First-principles data

[r2SCAN+U] Fe3CrO6 (I-4m2): volume = 10.9 Å³ per atom
[r²SCAN] Sc5Re2O12 (C2/m): magnetic moment = 0.00 μB per atom
[r²SCAN] ZnB2O4 (R-3): electronic permittivity by r2SCAN = 3.11
[r²SCAN] Hf2NbWC4 (R-3m): formation energy = -0.73 eV per atom
[HSE06] ZnAs2O4 (P42/mbc): calculated band gap = 4.19 eV
[r2SCAN+rVV10] (001)-oriented Cu4In3AlSe8 surface (P1): semilocal electron affinity = 4.84 eV, semilocal ionisation energy = 5.17 eV
[PET-OMat corrected by r2SCAN+U, by classical dynamics] CuMgO2 (Cmme) (remark: an upper limit): log10 of O's tracer diffusion coefficient (or its upper limit) at 1200 K with 2% of its sites empty, in dynamics under a potential corrected by DFT = -8.30 cm²/s, log ionic conductivity of O (or its upper limit) at 1200 K with 2% of its sites empty = -2.82 log₁₀ of S/cm
[G0W0 with spin-orbit coupling] Be3WN4 (P-43m): calculated band gap = 4.53 eV
[r2SCAN+U] GdCu31O48 (R3): magnetic moment = 0.06 μB per atom
[r2SCAN0] GdMg11Si12O36 (Pmm2): volume = 8.2 Å³ per atom
[r2SCAN+rVV10] NaBa3Cu3P3 (R3m): exfoliation energy = 28.2 meV/Å², exfoliation energy without the dispersion term = 19.7 meV/Å²
[r²SCAN] MnTcO5 (I-4) (remark: the magnetic order is undecided): largest atomic moment = 2.99 μB, magnetisation = 0.51 T, lead of parallel spins over the best other order = 1 meV per magnetic atom
[the study of a defect (r2SCAN, against HSE06's band edges)] CaTa2O6 (Pbcn), H at an interstitial site (H_i): defect's formation energy in mid-gap, under the growth that favours it = 0.48 eV
[r²SCAN] L12 LuPt3 (Pm-3m): bulk modulus = 202 GPa
[r²SCAN] Ca2AlZr3N4 (P63/mmc): formation energy = -1.46 eV per atom
[r2SCAN+rVV10] GeSi4C5 (P63mc): density = 3.83 g/cm³, energy above competing phases = 83 meV/atom, cohesive energy = 6.36 eV/atom